With rev-vdW-DF2, we obtain for Mo(cyclo-CCHCHCHCHCH)(C6H6)(ads) on Mo(110) a nearest-neighbour distance from adsorbate Mo to surface Mo of 2.41 Å, a nearest-neighbour C_ads–Mo_surf distance of 2.14 Å, a longest intra-adsorbate Mo-C bond length of 2.36 Å and a longest carbon-carbon bond length in the adsorbate of 1.49 Å.

With rev-vdW-DF2, we obtain for Mo(NH2)F adsorbed on the Mo/N-terminated (001) surface of β-Mo2N a nearest-neighbour distance from adsorbate Mo to surface Mo of 2.29 Å, a nearest-neighbour F_ads–Mo_surf distance of 2.15 Å, a nearest-neighbour N_ads–Mo_surf distance of 2.17 Å, a r(Mo–F) within the adsorbate of 2.04 Å, a r(Mo–N) within the adsorbate of 2.08 Å and a r(N–H) within the adsorbate of 1.03 Å.